First-principles data

Compound	Space group	Method	Remark	Result
RaBaNi2O6	P-6m2, #187	r2SCAN meta-GGA	with a line 86% as strong at 637 cm⁻¹	position of the strongest Raman peak above 50 cm⁻¹ 434 cm^-1
CsMgBr3	P6_3/mmc, #194	DFT-LDA	-	position of the strongest Raman peak above 50 cm⁻¹ 160 cm^-1; dS/dΩ of the strongest Raman line with ω > 50 cm⁻¹ 183.6 10⁻⁹ per cm and steradian; total Raman efficiency S_tot for shifts above 50 cm⁻¹ without LO lines 270.4 10⁻⁹ per cm and steradian; integrated intensity of the strongest Raman mode normalized to the total spectral area 68 %; frequency of the highest optical mode at q = 0 neglecting LO–TO splitting 343 cm^-1
LaLuS3	Cmcm, #63	r2SCAN meta-GGA	-	position of the strongest Raman peak above 50 cm⁻¹ 248 cm^-1; dS/dΩ of the strongest Raman line with ω > 50 cm⁻¹ 320.9 10⁻⁹ per cm and steradian; total Raman efficiency S_tot for shifts above 50 cm⁻¹ without LO lines 926.2 10⁻⁹ per cm and steradian; integrated intensity of the strongest Raman mode normalized to the total spectral area 35 %; frequency of the highest optical mode at q = 0 neglecting LO–TO splitting 352 cm^-1
SrAg2S2	P-3m1	r2SCAN meta-GGA	-	position of the strongest Raman peak above 50 cm⁻¹ 64 cm^-1; dS/dΩ of the strongest Raman line with ω > 50 cm⁻¹ 1189.7 10⁻⁹ per cm and steradian; total Raman efficiency S_tot for shifts above 50 cm⁻¹ without LO lines 2555.8 10⁻⁹ per cm and steradian; integrated intensity of the strongest Raman mode normalized to the total spectral area 47 %; frequency of the highest optical mode at q = 0 neglecting LO–TO splitting 258 cm^-1
K2Al2Sb2O7	R-3m, #166	r2SCAN meta-GGA	with a line 97% as strong at 527 cm⁻¹	position of the strongest Raman peak above 50 cm⁻¹ 433 cm^-1
PbZr(BO3)2	R-3, #148	r2SCAN meta-GGA	-	position of the strongest Raman peak above 50 cm⁻¹ 1240 cm^-1; dS/dΩ of the strongest Raman line with ω > 50 cm⁻¹ 176.3 10⁻⁹ per cm and steradian; total Raman efficiency S_tot for shifts above 50 cm⁻¹ without LO lines 382.7 10⁻⁹ per cm and steradian; integrated intensity of the strongest Raman peak relative to the total above 50 cm⁻¹ (LO modes excluded) 46 %; frequency of the highest optical mode at q = 0 neglecting LO–TO splitting 1240 cm^-1
HgBr2	R-3m, #166	r2SCAN meta-GGA	-	position of the strongest Raman peak above 50 cm⁻¹ 195 cm^-1; dS/dΩ of the strongest Raman line with ω > 50 cm⁻¹ 1475.5 10⁻⁹ per cm and steradian; total Raman efficiency S_tot for shifts above 50 cm⁻¹ without LO lines 2467.3 10⁻⁹ per cm and steradian; integrated intensity of the strongest Raman peak relative to the total above 50 cm⁻¹ (LO modes excluded) 60 %; frequency of the highest optical mode at q = 0 neglecting LO–TO splitting 258 cm^-1
KNaMgGeO4	I-4, #82	DFT (PBEsol)	-	position of the strongest Raman peak above 50 cm⁻¹ 738 cm^-1; dS/dΩ of the strongest Raman line with ω > 50 cm⁻¹ 76.1 10⁻⁹ per cm and steradian; total Raman efficiency S_tot for shifts above 50 cm⁻¹ without LO lines 163.4 10⁻⁹ per cm and steradian; integrated intensity of the strongest Raman peak relative to the total above 50 cm⁻¹ (LO modes excluded) 47 %; frequency of the highest optical mode at q = 0 neglecting LO–TO splitting 738 cm^-1